According to r2SCAN, Ca₂AgAu₆ (P3̄m1, No. 164) has an elastic constant C11 of 92.5 GPa, an elastic constant C12 of 89.2 GPa, an elastic constant C13 of 92.1 GPa, an elastic constant C33 of 108 GPa, an elastic constant C44 of 5.3 GPa and an elastic constant C14 of 2.9 GPa. According to r2SCAN, EuIr4B4 (P42/n) has an elastic constant C16 of 29.3 GPa. According to r2SCAN, Ca₃Ag₃SiP₂ (P6̄2m, No. 189) has an elastic constant C11 of 114 GPa, an elastic constant C12 of 41.7 GPa, an elastic constant C13 of 52.6 GPa, an elastic constant C33 of 128 GPa and an elastic constant C44 of 54.0 GPa. At the r²SCAN+rVV10 level, Cs₂Au₂SnS₄ (Fddd, No. 70) shows an elastic constant C11 of 46.5 GPa, an elastic constant C12 of 20.1 GPa, an elastic constant C13 of 10.0 GPa, an elastic constant C22 of 29.3 GPa, an elastic constant C23 of 10.0 GPa and an elastic constant C33 of 28.6 GPa.